| Formula | Space group | Method | Lattice constant a [Å] | b-axis lattice constant [Å] | Unit-cell edge length c [Å] | Mass per unit volume [g/cm³] | Mean NN distance [Å] | Distance from germanium to the closest atom in its first coordination shell [Å] |
|---|---|---|---|---|---|---|---|---|
| Ge2 Ni1 Pt1 | Pmc21 | DFT (PBEsol) | 3.561 | 5.972 | 5.508 | 11.31 | 2.395 | 2.377 |